Within rev-vdW-DF2, the band of the Si-O stretch of OH bonded to Si (mixed with the motion of the slab's own bonds; the lower in wavenumber of 2 such; one mode per cell) at the reacting site before the step O-H* + SiMe3Cl → O-SiMe2Cl* + CH4 on amorphous SiO<sub>2</sub> with 4.1 OH/nm² (1.5 nm² cell) (remark: not checked against measurements; one small patch, and a learned potential made the glass; less sure, as it couples to atoms that were held) is found to have an infrared intensity per cell for polarization perpendicular to the surface of 1.5 km/mol.
Within r²SCAN+rVV10, the band of the Si-H stretch of SiH bonded to three Si (one mode per cell) at the reacting site after the step SiH4(g) → SiH3* + H* (at two bonded surface atoms (bare Si and bare Si)) on otherwise H-covered Si(110) (1.3 nm² cell) (remark: not checked against measurements; this method's intensities are noisy on Si and Ge, and weak ones by twofold or more; the product may have lower forms) is found to have an infrared intensity per cell for polarization perpendicular to the surface of 7.1 km/mol.
Within PBEsol, the band of the N-H stretch of NH bonded to Mo and N (mixed with the antisymmetric N-H stretch of hydrogen-bonded NH2 bonded to N; one mode per cell) at the reacting site after the step N-MoF5* + N2H4 → N-MoF4(NHNH2)* + HF (earlier: MoF6 binds at N-H and loses F as HF; one surface proton had also moved) on (0001)-oriented β-Si<sub>3</sub>N<sub>4</sub> with 6.0 NH<sub>2</sub> and 6.0 NH surface species per nm² (1.5 nm² cell) (remark: not checked against measurements; the product may have lower forms; rough, from few k-points) is found to have an IR intensity per cell summed over both in-plane directions of 3.2 km/mol.